DFT results

crystal; space group; method; magnetic moment [μB per atom]
Co2PdSi2; P3m1; r2SCAN; 0.28